Calculated properties

formula, symmetry, theory, result
orthorhombic Mn₃O₁₀Sr₄, "Cmce, orthorhombic", r2SCAN+U, D_calc 5.24 g/cm³; decomposition energy ΔEd (compound minus competing phases) 4 meV/atom
rhombohedral yttrium(III) chloride, "R3̄c, rhombohedral", QSGW, computed band gap Eg 8.72 eV